Computed values

LAK run on Co2Pt3Ni in P4/mmm, Fe substituting for Co (site 1 of 3), 25% Fe finished: DOS within ~0.4 eV of EF = 0.786 states/eV per atom, near-EF spin polarization = -65.84 %, net spin magnetic moment per cell = 13.76 Bohr magnetons, largest atomic spin magnetic moment = 3.326 Bohr magnetons
HSE06 run on Hf3Cu2Al7 in C2/m, no. 12, substitutional Ag on the Cu site (AgCu), 1 in 6 finished: DOS within ~0.4 eV of EF = 0.291 states/eV per atom
HSE06 run on NaLi2AcP2 in P-3m1, no. 164 (remark: doubtful: differences from other cells or methods may come from unequal k-meshes, smearings or other settings) finished: calculated widest band gap in the vicinity of the Fermi level = 1.472 eV
PBEsol+SOC run on normal spinel magnesium aluminate, substitutional Fe on the Al site (FeAl), 1 in 16 finished: net spin magnetic moment per cell = 4.992 Bohr magnetons, largest atomic spin magnetic moment = 4.004 Bohr magnetons, maximum absolute site-resolved orbital moment m_orb = 0.021 Bohr magnetons
r²SCAN+D3(BJ) run on NbSnS2Se2 in P-3m1, Bi substituting for Sn, 1 in 4 finished: DOS within ~0.4 eV of EF = 0.372 states/eV per atom
LDA run on YTiCu3Pd3 in Pm, no. 6 (remark: doubtful: it includes the strain energy of another functional's geometry) finished: ΔHf = -0.4 eV/atom
rev-vdW-DF2 run on Ba2IrPtGe in P4/nmm, no. 129 finished: DOS within ~0.4 eV of EF = 0.413 states/eV per atom
r²SCAN run on CuMn2GeO6 in R3, no. 146 finished: ρ = 5.709 g cm⁻³, mean nearest-neighbour (NN) spacing = 1.912 Å, a-axis lattice constant = 4.983 Å, cell length c = 13.88 Å, average distance d_avg from Mn to the 6 nearest atoms = 2.003 Å